Calculated properties

| Crystal | Symmetry | Method | Net magnetic moment [μB per atom] |
|---|---|---|---|
| ordered ZnSn0.5Ge0.5N2 | I-4, tetragonal | r2SCANh | 0.0 |
| Cu4AgBe3 | P4/mmm, tetragonal | r2SCAN meta-GGA | 0.0 |